Relaxed structures from a DFT study of Hf on In's site near the interface of amorphous HfO2 on amorphous In3GaZn2O8

They can include metastable forms and reference structures, such as a clean host or a free molecule. Learned potentials proposed many of the starting structures, and made any amorphous part.

A periodic cell (Ga10Hf40In30O160Zn20), relaxed in r2SCAN:
260
Lattice="11 0 0 0 11 0 0 0 26.6804" pbc="T T T"
O 4.352 5.72 0.331
In 1.734 9.243 0.267
O 5.065 10.999 0.525
Ga 0.851 4.071 0.744
O 3.48 8.245 0.739
O 10.529 5.389 0.919
In 9.637 1.821 0.954
Zn 5.079 1.874 1.064
O 0.415 7.779 1.132
O 7 5.294 1.442
Zn 6.921 7.391 1.425
O 7.438 9.632 1.478
O 8.87 7.336 1.588
In 9.64 9.386 1.808
O 0.591 2.601 1.914
O 0.732 10.193 1.929
In 1.89 0.939 2.007
O 1.949 5.027 2.007
In 4.871 9.495 1.966
In 3.675 6.485 2.111
Zn 7.238 0.407 2.24
In 8.893 5.27 2.332
O 3.577 2.158 2.394
Ga 0.749 6.45 2.406
O 9.252 0.401 2.501
O 6.413 2.259 2.524
Zn 5.939 4.112 2.491
O 9.144 3.2 2.747
O 5.399 7.599 2.771
O 3.155 10.404 2.968
Zn 3.033 3.776 3.309
O 2.139 7.314 3.311
O 4.597 5.011 3.496
O 5.83 10.695 3.539
O 10.534 5.905 3.675
Zn 4.312 0.878 3.787
In 1.584 9.227 3.754
Zn 7.783 2.385 3.947
O 10.306 9.089 3.906
In 10.986 3.404 3.956
O 7.916 5.653 4.216
O 0.711 1.29 4.254
In 9.997 0.118 4.558
In 5.794 6.605 4.666
In 9.283 7.38 4.7
O 1.861 3.85 4.832
O 7.32 8.105 4.909
O 8.063 0.688 4.981
In 6.678 9.961 5.336
O 3.572 1.408 5.429
O 7.095 3.092 5.634
O 9.808 3.676 5.634
Ga 8.112 4.664 5.814
O 3.889 6.914 5.76
O 1.888 9.181 5.817
In 1.603 1.414 6.191
In 2.62 5.268 6.182
O 6.342 5.492 6.325
O 4.771 9.726 6.355
O 10.77 0.128 6.568
O 9.948 8.055 6.553
Ga 3.412 8.466 6.614
Zn 5.51 3.58 6.71
Ga 4.287 0.457 6.849
In 7.657 1.466 6.993
Zn 0.382 9.266 7.029
O 7.467 10.394 7.225
O 0.972 5.632 7.347
O 5.591 1.601 7.408
O 3.828 4.119 7.357
O 8.851 5.434 7.372
In 10.558 4.062 7.663
O 2.721 0.382 7.779
O 0.891 2.397 7.931
Ga 9.202 7.154 7.922
O 9.116 2.378 8.088
Zn 6.552 6.064 8.125
O 2.941 8.162 8.43
In 10.399 0.688 8.59
O 6.446 4.086 8.706
O 7.598 7.625 8.717
Zn 1.423 6.69 8.917
O 0.549 9.756 8.976
In 6.993 9.691 9.087
O 10.46 7.148 9.313
Zn 5.428 1.386 9.431
Zn 2.076 2.225 9.446
In 4.453 4.442 9.374
In 2.708 10.076 9.444
O 4.952 10.471 9.549
O 7.291 1.315 9.745
O 5.382 6.435 9.715
O 9.012 10.145 9.702
In 8.072 3.402 9.794
O 10.038 4.352 9.781
O 2.772 5.514 9.849
O 4.004 2.511 9.922
Ga 10.323 8.891 10.221
In 3.717 7.351 10.547
O 10.432 1.29 10.55
O 2.278 0.643 10.718
Ga 9.764 5.964 10.799
O 1.571 7.305 11.022
In 6.922 7.083 11.104
O 6.534 9.11 11.109
O 1.597 3.143 11.179
O 7.966 5.305 11.181
In 8.528 0.657 11.284
O 9.083 7.722 11.301
O 3.437 9.217 11.431
Ga 5.063 10.174 11.562
Zn 0.756 0.363 11.832
O 8.526 2.764 11.835
In 10.631 3.083 11.815
In 1.962 5.111 11.813
O 10.915 9.578 11.932
In 3.512 2.063 11.989
O 3.881 4.18 12.139
O 5.379 0.929 12.232
O 10.799 5.291 12.2
O 5.147 6.841 12.456
In 1.365 8.27 12.842
Zn 8.036 4.307 12.943
O 8.053 10.656 13.007
In 9.12 8.787 13.12
O 10.755 1.375 13.175
Ga 4.879 5.18 13.244
O 2.556 1.003 13.555
O 2.144 6.372 13.587
O 5.128 9.854 13.618
O 6.328 4.175 13.727
O 1.021 3.809 13.916
O 7.625 7.617 13.938
Zn 5.766 8.033 13.948
O 10.638 7.576 13.951
Hf 6.308 0.404 14.205
O 9.221 4.655 14.421
Hf 0.101 5.619 14.407
Zn 3.327 10.389 14.355
Zn 9.732 0.652 14.735
Hf 1.117 1.995 14.718
O 2.258 8.757 14.704
O 5.188 1.94 15.049
O 4.322 5.321 15.031
O 8.014 0.368 15.397
Hf 3.083 6.928 15.431
O 0.436 10.886 15.391
Zn 8.297 6.701 15.477
O 10.346 2.358 15.706
Hf 5.819 3.904 15.718
O 4.857 7.972 15.661
O 1.521 5.754 16.021
O 5.761 10.749 16.138
O 2.429 2.412 16.212
O 7.482 2.791 16.334
O 6.985 5.431 16.343
O 10.023 5.98 16.273
O 3.054 10.765 16.302
Hf 9.238 3.892 16.403
Hf 1.34 9.722 16.689
Hf 4.313 1.24 16.822
O 7.629 7.941 16.996
Hf 5.785 8.925 17.174
Hf 7.77 0.927 17.32
O 4.686 3.4 17.308
O 2.474 7.829 17.326
O 10.781 8.296 17.395
O 0.068 4.075 17.624
Hf 0.595 6.419 17.717
O 9.464 10.683 17.655
Hf 1.955 3.323 17.908
O 8.592 4.628 18.214
O 5.919 1.27 18.297
O 9.172 2.045 18.318
Hf 7.064 6.013 18.314
Hf 9.007 8.808 18.315
O 5.283 7.377 18.404
O 4.468 9.883 18.521
O 7.197 10.025 18.495
O 1.262 10.659 18.489
O 3.333 1.906 18.664
O 2.152 5.147 18.773
O 0.857 2.116 19.134
Hf 10.445 0.545 19.253
O 5.956 4.823 19.326
Hf 5.219 3.005 19.419
Hf 10 3.653 19.449
Hf 3.577 8.134 19.355
O 10.644 5.85 19.532
O 8.32 7.182 19.47
O 1.45 7.694 19.75
O 9.979 9.473 19.999
Hf 5.879 10.689 20.021
Hf 2.478 0.664 20.068
O 6.796 2.434 20.5
O 4.494 1.023 20.711
O 9.796 1.923 20.745
O 8.68 4.501 20.746
Hf 1.499 5.758 20.668
O 3.603 6.58 20.666
O 2.7 9.691 20.724
O 5.075 9.03 20.909
O 0.622 0.168 21.015
O 4.276 3.683 21.132
O 0.455 3.975 21.058
Hf 9.267 6.347 21.14
Hf 0.683 9.062 21.191
O 7.316 10.652 21.375
O 2.287 1.912 21.707
O 0.076 6.969 21.902
Hf 7.465 3.461 21.996
Hf 0.308 2.129 22.087
O 8.007 7.618 22.091
Hf 4.39 5.482 22.205
O 6.403 5.192 22.389
Hf 4.136 2.133 22.636
O 2.251 5.621 22.553
Hf 3.895 9.12 22.578
Hf 8.191 9.532 22.666
O 1.949 8.552 22.82
O 10.205 9.398 22.803
O 4.192 0.015 23.113
O 8.853 5.373 23.099
O 6.174 2.342 23.264
O 8.873 2.609 23.296
O 4.79 7.358 23.281
O 4.029 4.041 23.616
O 0.604 0.657 23.737
O 0.427 3.233 23.823
Hf 7.257 6.582 23.806
Hf 1.346 6.859 23.834
O 7.268 8.644 24.273
O 8.604 10.92 24.27
Hf 9.723 4.193 24.544
O 3.208 1.822 24.552
Hf 7.507 1.709 24.7
Hf 10.501 10.238 24.695
O 6.129 0.177 24.935
O 10.928 5.897 24.912
O 3.731 9.187 24.868
O 5.756 5.781 25.001
O 2.8 6.294 25.066
O 0.583 8.493 25.247
Hf 4.123 0.107 25.259
Hf 1.176 1.881 25.276
O 8.057 3.502 25.524
O 8.397 6.272 25.512
Hf 3.873 4.298 25.586
Hf 4.484 7.37 25.59
Hf 7.286 9.877 26.08
O 10.843 0.554 26.214
O 10.61 3.117 26.206
O 9.294 9.143 26.225
O 5.317 3.121 26.319
O 2.183 3.498 26.284
Zn 6.766 4.69 26.315
Hf 10.036 7.108 26.356
O 2.388 0.302 26.517
O 6.039 8.281 26.569
O 7.92 0.952 26.671

A periodic cell (Ga20Hf81In59O320Zn40, charge +1), relaxed in HSE06:
520
Lattice="11 11 0 -11 11 0 0 0 26.6804" pbc="T T T"
O 4.359 5.777 0.323
In 1.722 9.241 0.278
O 4.338 16.783 0.331
In 1.724 20.244 0.257
O -5.949 11.032 0.53
O 5.042 11.033 0.544
Ga 0.827 4.078 0.75
O -7.519 8.288 0.722
O 3.485 8.289 0.73
Ga 0.85 15.073 0.753
O -0.494 5.396 0.933
O -0.467 16.399 0.913
In -1.356 1.823 0.956
In -1.341 12.82 0.954
O 0.413 7.786 1.129
Zn -5.929 12.894 1.094
Zn 5.071 12.897 1.096
O 0.42 18.788 1.115
O -3.968 5.318 1.444
Zn -4.086 7.413 1.431
Zn 6.916 7.401 1.413
O -3.966 16.315 1.426
O -3.554 9.661 1.47
O 7.437 9.668 1.47
O -2.133 7.365 1.585
O -2.128 18.359 1.568
In -1.366 9.402 1.81
In -1.382 20.408 1.789
O 0.602 2.588 1.914
O 1.945 5.075 1.948
O 0.723 10.204 1.933
In -9.09 11.944 1.912
In 1.913 11.935 1.941
O 0.614 13.588 1.912
O 0.703 21.219 1.895
In -6.146 9.524 1.955
In 4.856 9.522 1.967
O 1.95 16.052 1.991
In 3.669 6.528 2.094
In 3.671 17.528 2.114
Zn -3.78 11.423 2.238
Zn 7.22 11.418 2.288
In -2.091 16.281 2.328
In -2.1 5.288 2.369
Ga 0.74 6.463 2.411
O -7.435 13.157 2.417
O 3.563 13.161 2.426
Zn -5.055 15.14 2.447
Ga 0.746 17.462 2.392
O -1.754 11.416 2.494
O 9.235 11.42 2.495
O -4.547 13.294 2.498
O 6.428 13.282 2.538
Zn 5.943 15.138 2.455
O -1.837 3.22 2.78
O -5.616 7.638 2.769
O 5.389 7.629 2.764
O -1.81 14.222 2.763
O -7.883 10.415 2.914
O 3.124 10.409 2.966
Zn 3.014 3.822 3.233
O 2.137 7.343 3.286
Zn 3.034 14.817 3.295
O 2.123 18.364 3.269
O 4.603 5.041 3.448
O -5.219 10.728 3.534
O 4.61 16.045 3.461
O 5.788 10.697 3.563
O -0.504 6.001 3.671
O -0.478 16.951 3.654
In 1.534 20.261 3.689
In 1.567 9.233 3.754
Zn -6.789 11.851 3.831
Zn 4.254 11.873 3.817
O -0.707 9.116 3.921
Zn -3.2 13.395 3.929
O -0.744 20.106 3.879
In -0.018 3.336 3.998
Zn 7.762 13.441 3.983
In 0.009 14.411 3.982
O -3.072 16.659 4.214
O 0.644 1.287 4.329
O -3.102 5.65 4.255
O 0.648 12.332 4.323
In -1.032 11.129 4.545
In 9.934 11.117 4.542
In 5.774 6.599 4.644
O 1.826 3.995 4.71
In -5.23 6.6 4.671
In -1.757 7.412 4.692
In -1.749 18.395 4.664
O 1.87 14.944 4.811
O -3.715 8.117 4.878
O 7.286 8.103 4.912
O -2.96 11.673 4.966
O 8.006 11.69 4.971
In 6.633 9.944 5.345
In -4.373 9.96 5.304
O -7.542 12.32 5.487
O 3.498 12.357 5.471
O -1.205 3.683 5.649
O -3.879 14.082 5.627
O -1.165 14.723 5.648
O -9.156 9.322 5.738
O 7.062 14.117 5.696
O 3.826 17.924 5.689
O 3.862 6.887 5.762
O 1.866 9.151 5.826
Ga -2.876 15.661 5.808
Ga -2.907 4.674 5.858
In 2.58 5.249 6.153
In 1.548 12.295 6.229
In 2.603 16.284 6.225
O -6.265 9.716 6.322
In -9.48 12.146 6.266
O -4.67 16.476 6.28
O -4.677 5.541 6.369
O 4.734 9.709 6.377
Ga -7.661 8.489 6.522
O -1.054 18.946 6.531
O -1.1 7.958 6.58
Ga 3.39 8.429 6.62
O -0.268 11.045 6.568
O 10.639 11.046 6.558
Zn -5.491 14.565 6.647
Ga -6.756 11.414 6.895
Ga 4.265 11.439 6.874
Zn 5.508 14.629 6.891
Zn 0.331 9.185 7.018
In -3.377 12.435 6.966
In 7.614 12.452 6.97
Zn 0.341 20.202 6.998
O -3.586 10.37 7.195
O 7.407 10.393 7.232
O 3.825 4.111 7.296
O -2.166 5.336 7.449
O 1.009 5.51 7.441
O -5.439 12.578 7.374
O 5.553 12.603 7.419
O -2.2 16.368 7.424
O 3.827 15.28 7.509
O 1.019 16.547 7.482
In -0.45 3.963 7.671
In -0.436 15.026 7.668
O 2.714 11.348 7.833
O 0.841 2.272 7.934
O -8.269 11.321 7.912
O 0.858 13.32 7.937
Ga -1.808 18.097 7.927
Ga -1.833 7.054 7.953
O -1.937 2.327 8.098
O -1.902 13.314 8.056
Zn -4.438 17.02 8.081
Zn -4.622 6.083 8.188
O 2.792 19.159 8.258
O 2.938 8.08 8.454
In -0.648 11.623 8.563
In 10.296 11.598 8.595
O 7.58 7.594 8.708
O -4.57 15.034 8.665
O -3.438 7.564 8.758
O 6.339 15.125 8.831
O 0.47 20.791 8.9
Zn 1.441 6.593 8.977
O 0.546 9.686 8.969
Zn 1.475 17.756 8.981
In -4.028 9.65 9.05
In 7.022 9.669 9.105
O -0.549 7.093 9.33
In -6.558 15.374 9.27
O -0.576 18.037 9.3
In 2.706 9.993 9.445
Zn -5.595 12.323 9.389
Zn 5.408 12.365 9.437
Zn -8.896 13.029 9.403
Zn 2.105 13.096 9.406
In -8.383 9.856 9.536
O -6.014 10.411 9.562
O 4.945 10.437 9.579
In 4.311 15.522 9.55
O 5.375 6.352 9.672
O -2.004 10.095 9.651
O -3.725 12.283 9.713
In -2.957 14.35 9.74
In -2.988 3.38 9.781
O -0.993 4.288 9.799
O -5.751 6.48 9.832
O 9.018 10.064 9.765
O 7.272 12.278 9.753
O -0.975 15.245 9.789
O -6.987 13.48 9.949
O 3.984 13.518 9.909
O 2.828 5.379 10.008
Ga -0.696 8.861 10.2
O 2.649 16.682 10.251
Ga -0.512 19.815 10.28
O -0.592 1.236 10.544
O -0.596 12.183 10.526
In 3.773 7.272 10.559
O 2.309 11.549 10.728
Ga -1.238 5.93 10.803
O -8.714 11.54 10.757
Ga -1.226 16.912 10.772
O 1.316 19.05 10.754
In 6.954 7.023 11.005
In -4.042 7.081 11.028
O 1.577 3.163 11.11
O 1.621 7.077 11.089
O 6.496 9.016 11.091
O -4.36 9.117 11.128
O -3.023 16.254 11.141
In 3.723 18.23 11.14
O -3.017 5.305 11.199
In -2.527 11.597 11.239
O 1.616 14.017 11.185
O -1.888 7.701 11.313
In 8.511 11.609 11.275
O -1.888 18.661 11.307
O 3.42 9.113 11.428
O -7.442 9.207 11.522
Ga -5.842 10.16 11.543
Ga 5.056 10.11 11.562
In -0.404 14.022 11.622
In -0.417 3.041 11.666
O -2.507 2.734 11.803
Zn 0.754 11.342 11.822
O -2.493 13.706 11.776
Hf 1.959 5.006 11.893
O -0.017 9.518 11.899
Zn -10.27 11.373 11.856
In -7.431 12.967 11.969
In 3.556 12.963 11.951
O 4.011 15.094 12.142
In 2.005 15.822 12.114
O -0.251 20.69 12.096
O -0.153 5.248 12.168
O -5.552 11.907 12.228
O 5.38 11.876 12.211
O -0.161 16.249 12.166
O 3.761 4.091 12.313
O 5.173 6.761 12.42
O -5.638 6.787 12.55
In 1.433 8.236 12.806
In 1.26 19.331 12.823
Zn -3.004 15.222 12.895
Zn -2.931 4.267 12.952
O 7.964 10.642 12.982
O -2.831 10.667 13.021
In -1.81 8.774 13.11
O -0.168 12.456 13.139
In -1.951 19.776 13.074
O -0.196 1.492 13.174
O 2.566 17.617 13.175
Ga 4.867 5.146 13.272
Ga 4.959 16.127 13.286
O 2.233 6.335 13.553
O 5.126 9.837 13.603
O -8.388 12.016 13.556
O 2.606 12.014 13.565
O -5.788 9.868 13.661
O -4.694 15.128 13.72
O 1.198 3.899 13.802
O 6.389 15.136 13.795
O -0.285 7.538 13.907
Zn 5.752 8.007 13.906
O 1.179 14.924 13.933
O -0.374 18.501 13.872
O 7.622 7.651 13.987
Zn -5.115 8.063 14.001
O -3.261 7.722 14.063
Hf -4.634 11.418 14.23
Hf 6.329 11.394 14.191
Zn -7.629 10.377 14.336
O -1.732 4.65 14.418
Hf 0.106 5.617 14.417
Zn 3.341 10.379 14.367
O -1.84 15.591 14.4
Hf -0.07 16.582 14.37
Hf 1.202 2.075 14.663
O 2.271 8.741 14.671
O -8.781 8.784 14.655
Zn -1.222 11.713 14.691
Hf 1.171 13.029 14.688
Zn 9.809 11.749 14.774
O 4.315 16.323 15.023
O 4.352 5.332 15.059
O -5.79 12.921 15.066
O 5.223 12.936 15.078
Hf 3.1 6.943 15.441
O 0.485 10.94 15.384
O -10.501 10.963 15.399
O -2.928 11.415 15.391
O 8.059 11.462 15.36
Hf 3.12 18.009 15.354
Zn -2.761 17.722 15.521
Zn -2.67 6.731 15.556
O -0.586 13.436 15.64
O -0.53 2.476 15.676
O -6.12 8.002 15.668
O 4.874 7.973 15.653
Hf -5.175 14.896 15.732
Hf 5.842 14.907 15.768
O 1.456 16.926 15.797
O 1.525 5.765 16.002
O 5.824 10.743 16.133
O -5.147 10.78 16.184
O -8.532 13.424 16.213
O 2.452 13.395 16.218
O -1.027 16.955 16.239
O -0.953 5.986 16.273
O -7.885 10.742 16.288
O 3.094 10.74 16.308
O -3.516 13.784 16.344
Hf -1.731 3.91 16.428
O -4.014 5.456 16.37
O 7.507 13.822 16.37
Hf -1.77 14.871 16.432
O -4.016 16.416 16.37
Hf 1.353 9.744 16.695
Hf -9.629 9.751 16.68
Hf -6.659 12.237 16.844
Hf 4.339 12.231 16.83
O 7.633 7.939 17.028
O -3.36 7.948 17.055
Hf -5.194 8.942 17.204
Hf 5.794 8.925 17.177
O 2.464 7.839 17.301
Hf -3.219 11.92 17.319
Hf 7.787 11.933 17.304
O -6.283 14.386 17.32
O 4.675 14.389 17.324
O 2.476 18.83 17.253
O -0.21 8.31 17.403
O -0.21 19.294 17.372
O 0.094 4.112 17.646
O 9.468 10.692 17.648
O 0.124 15.117 17.581
Hf 0.628 17.42 17.629
Hf 0.624 6.433 17.722
O -1.535 10.696 17.675
Hf 1.972 3.333 17.907
Hf 2.001 14.321 17.908
O -2.375 4.664 18.221
O -1.768 13.087 18.246
O -2.376 15.65 18.22
O -1.778 2.069 18.267
Hf -3.918 6.032 18.342
O -5.059 12.275 18.326
O 5.941 12.271 18.298
Hf -3.924 17.021 18.335
Hf -1.969 19.816 18.323
O -5.693 7.399 18.425
O 5.296 7.381 18.409
Hf -1.973 8.821 18.352
O -6.509 9.902 18.527
O 4.494 9.883 18.52
O -3.787 10.033 18.522
O 7.212 10.028 18.491
O -9.716 10.682 18.476
O 1.276 10.684 18.48
O -7.647 12.922 18.667
O 3.357 12.899 18.67
O 2.17 16.19 18.695
O 2.171 5.161 18.767
O 0.885 2.133 19.132
O 0.886 13.144 19.121
Hf -0.528 0.566 19.233
Hf -0.526 11.576 19.24
O -5.023 15.823 19.333
O 5.971 15.814 19.307
Hf 3.618 8.143 19.398
Hf -7.376 8.158 19.403
Hf -5.761 14.008 19.442
Hf 5.241 13.999 19.437
Hf -0.952 14.686 19.432
Hf -0.979 3.674 19.455
O -0.328 5.88 19.542
O -2.656 7.197 19.501
O -0.317 16.889 19.495
O -2.661 18.195 19.479
O 1.492 7.712 19.76
O 1.514 18.736 19.751
O -0.991 9.502 20.008
Hf -5.112 10.707 20.033
Hf 5.889 10.688 20.014
O -0.985 20.494 19.981
Hf -8.51 11.695 20.079
Hf 2.495 11.682 20.084
O 6.82 13.445 20.508
O -4.182 13.45 20.514
Hf 1.53 16.795 20.626
O 3.63 17.559 20.649
O -1.18 1.939 20.717
O -2.307 4.515 20.744
Hf 1.523 5.775 20.672
O 3.623 6.571 20.675
O -8.284 9.732 20.744
O 2.709 9.716 20.736
O -6.493 12.047 20.716
O 4.513 12.029 20.714
O -1.171 12.956 20.708
O -2.281 15.51 20.735
O -5.936 9.033 20.905
O 5.064 9.027 20.902
O -10.366 11.195 21
O 0.638 11.198 21.005
O 0.491 15.003 21.025
O 0.467 3.993 21.053
O 4.31 14.688 21.149
Hf -1.699 17.356 21.128
Hf -1.706 6.352 21.156
Hf 0.702 9.082 21.198
O -6.697 14.697 21.156
Hf 0.709 20.087 21.186
O -3.688 10.642 21.389
O 7.317 10.628 21.366
O -8.7 12.933 21.716
O 2.305 12.932 21.711
O 0.103 6.987 21.904
O 0.108 17.991 21.871
Hf -3.513 14.494 21.998
Hf 7.471 14.487 22.002
Hf 0.316 2.147 22.08
O -2.963 7.622 22.106
Hf 0.324 13.16 22.076
O -2.952 18.618 22.096
Hf 4.4 5.496 22.235
Hf 4.392 16.494 22.227
O -4.591 5.214 22.398
O -4.582 16.218 22.393
O 2.259 16.641 22.527
O 2.262 5.639 22.56
Hf -7.097 9.149 22.599
Hf 3.901 9.144 22.596
Hf -6.845 13.155 22.65
Hf -2.788 9.535 22.671
Hf 8.21 9.532 22.662
Hf 4.154 13.147 22.651
O 1.962 8.57 22.826
O -0.773 9.411 22.804
O 1.965 19.569 22.819
O -0.776 20.413 22.793
O -2.141 5.378 23.092
O -6.781 11.043 23.12
O 4.212 11.037 23.122
O -2.131 16.371 23.077
O -2.117 2.627 23.285
O -6.202 7.38 23.271
O 4.792 7.381 23.278
O -4.803 13.365 23.264
O 6.189 13.356 23.266
O -2.107 13.625 23.284
O 4.043 4.053 23.641
O 4.035 15.05 23.633
O 0.603 0.68 23.721
O 0.601 11.687 23.724
O 0.42 3.249 23.821
Hf -3.735 6.594 23.807
Hf 1.352 6.878 23.838
O 0.429 14.256 23.815
Hf -3.716 17.59 23.801
Hf 1.357 17.87 23.815
O 7.292 8.649 24.266
O -3.711 8.653 24.272
O -2.376 10.919 24.261
O 8.617 10.921 24.252
Hf -1.281 4.218 24.552
O -7.79 12.829 24.558
O 3.212 12.824 24.562
Hf -1.277 15.222 24.552
Hf -0.477 10.255 24.693
Hf -3.46 12.712 24.68
Hf 7.535 12.712 24.684
Hf -0.484 21.256 24.684
O -0.062 5.916 24.921
O -7.249 9.214 24.85
O 3.751 9.209 24.852
O -4.852 11.2 24.948
O -0.054 16.918 24.904
O -5.241 5.812 25.008
O 5.773 5.817 24.997
O 6.14 11.198 24.954
O 2.819 17.317 25.039
O 2.816 6.316 25.061
O 0.594 19.513 25.237
Hf 1.173 1.908 25.256
O 0.601 8.514 25.25
Hf -6.861 11.128 25.262
Hf 4.132 11.121 25.27
Hf 1.177 12.911 25.257
O -2.958 3.515 25.494
O -2.585 6.262 25.497
O -2.953 14.514 25.493
O -2.566 17.254 25.485
Hf 3.848 4.345 25.604
Hf -6.506 7.404 25.594
Hf 4.503 7.4 25.583
Hf 3.864 15.349 25.601
Hf -3.687 9.895 26.075
Hf 7.309 9.897 26.073
O -0.147 0.579 26.191
O -0.404 3.13 26.212
O -1.685 9.157 26.224
O -0.138 11.577 26.2
O -0.394 14.13 26.209
O -1.689 20.159 26.217
O 2.165 3.513 26.282
Zn -4.224 4.709 26.316
O 2.176 14.522 26.274
Zn -4.241 15.692 26.304
Hf -0.969 7.116 26.373
O -5.728 14.193 26.389
O 5.283 14.199 26.399
Hf -0.953 18.121 26.355
O -8.614 11.297 26.502
O 2.387 11.293 26.517
O -4.95 8.314 26.561
O 6.05 8.315 26.559
O -3.041 11.969 26.646
O 7.956 11.969 26.641
